DFT results

According to DFT-HSE06, MgRhNi2C in P4/mmm has a computed E_g of 0.0 eV.
At the DFT-HSE06 level, PbGa₄ in I4/m, No. 87 (on the lattice of Al4Pb) shows a computed E_g of 0.0 eV.
At the DFT-r2SCAN level, Pd2Si3 in P63/mmc (+2.4% uniaxial strain along [0001]) shows a computed E_g of 0.0 eV.
At the r2SCAN+D3(BJ)+SOC level, ordered Ga₀.₆Al₀.₄P in I4̄m2, No. 119 shows a computed E_g of 1.9 eV.